Calculated properties

- a-Ta2O5-ZrO2 (molar ratio 85.2:14.8): r²SCAN+rVV10 (remark: a learned potential made the glass; this method failed its lab check; its conductivities tend to be low) κAF(600 K) 0.820 W/(m K)
- a-Se72Ge16In12: r²SCAN+rVV10 (remark: a learned potential made the glass; this method failed its lab check; its conductivities tend to be low) κAF(600 K) 0.143 W/(m K)